Calculated properties

Calculations on a nitrogen atom occupying an oxygen lattice site (N_O) (site 1 of 6) in Ba3Sr3P4O16 (C2/m) (1 out of 16) with DFT-PBEsol yield a net spin moment of the cell of 1 μB and a largest spin moment on one atom of 0.446 μB.
Calculations on a neutral aluminum monovacancy (V_Al) in a sheet of AlCl3 (32 atoms/cell) with DFT-r2SCAN yield a height between the outermost atoms of 3.868 Å, a mean outward shift of the defect site's first shell of neighbours of -0.003 Å and a largest shift of a host atom of 0.732 Å.
Calculations on a L12 TiZn3(111) slab (17.8 Å thin film) with DFT-PBEsol yield a surface energy of 1.62 J/m2.
With DFT-PBE, we obtain for a neutral silicon monovacancy (V_Si) (site 3 of 5) in W3GeSi5 (Cm) (27 atoms/cell) a density of states within about 0.4 eV of the Fermi level of 0.328 states/eV per atom.
With HSEsol, we obtain for an In2GaN3(100) slab (I-4m2) (6.9 Å thin film) an electron affinity of 4.66 eV.
With MACE-MPA-0 (machine-learned potential), we obtain for YNbO4 (P2/c) (remark: without LO-TO splitting) a highest zone-center phonon of 756 cm-1. In the lab, YNbO4 (M fergusonite (monoclinic), C2/c) shows a highest zone-centre phonon of 815 cm⁻¹ (powder, Raman-active modes only, Raman spectroscopy).
With DFT-PBEsol, we obtain for a Pb2SSe(100) slab (P4/nmm) (6.4 Å thin film) a mean distance to the nearest neighbour of 2.692 Å, a distance between the film's outermost nuclei of 4.168 Å and a shortest distance between two atoms of 2.513 Å.
With MACE-MPA-0 (machine-learned potential), we obtain for CuPt-ordered Ga2PAs (R3m) a volume of 22.2 Å³/atom.
With DFT-PBE, we obtain for a B27 TiSi(001) slab (7.4 Å thin film) a work function of 4.06 eV.
With SevenNet-0 (machine-learned potential), we obtain for Sn3PbS4 (Pm-3m) a bulk modulus of 53 GPa.
Calculations on neutral hafnium on the bismuth site (Hf_Bi) in HfPtBi (I4mm) (supercell size: 27 atoms, reference: pure elements) with DFT-PBE yield a formation energy of -0.38 eV.
Calculations on the (10-10) surface of NbSiC2 (P63mc) (8.3 Å film) with r2SCAN+rVV10 yield a work function of 4.77 eV.
Calculations on the (010) surface of TiMoSi2 (P21/m) (9.9 Å film) with DFT-PBEsol yield a density of states within about 0.2 eV of the Fermi level of 0.670 states/eV per atom.
With DFT-HSE06, we obtain for K2PtBr4 (P4/mmm) (under +2.4% of biaxial strain in the (001) plane (on the ordered crystal's own axes)) a calculated widest gap near the Fermi level of 2.832 eV and a calculated gap between filled and empty levels of 2.832 eV.
Calculations on YNi2Pt3 (Cmmm) with DFT-PBEsol yield a magnetic moment of 0.03 μB/atom.
Calculations on a neutral Bi-on-I antisite in AgBiAsI (R3m) (28-atom cell, from the pure elements) with DFT-PBE yield a formation energy of 1.56 eV.
With RPBE, we obtain for delafossite CuInO2 a calculated widest gap near the Fermi level of 0.466 eV and a calculated gap between filled and empty levels of 0.466 eV.
With MACE-MPA-0 (machine-learned potential), we obtain for an iron atom occupying a beryllium lattice site (Fe_Be) in NaBeAs (P63/mmc) (1 out of 8) a substitution energy of 1.65 eV.
Calculations on a tellurium atom occupying an arsenic lattice site (Te_As) in WZ AlAs (1 out of 18) with r2SCAN+D3(BJ) (remark: doubtful: it includes the strain energy of another functional's geometry) yield a substitution energy of 1.59 eV.
Calculations on a sheet of C with DFT-HSE06 (remark: doubtful) yield a work function of 4.27 eV.
With DFT-PBEsol, we obtain for a TiAl4(001) slab (C2/m) (10.2 Å thin film) a work function of 3.85 eV.
Calculations on HfSeTe (P2/m) with PBE+D3(BJ) yield a mean spacing of the layers of 6.418 Å.
Calculations on the (010) surface of La2ScInO6 (P21/c) (11.7 Å film) with r2SCAN+rVV10 yield a calculated smallest direct gap of 3.382 eV.
With r2SCAN+rVV10, we obtain for BaSrTi2O6 (Fm-3m) (remark: doubtful: it includes the strain energy of another functional's geometry) a formation energy of -3.50 eV/atom.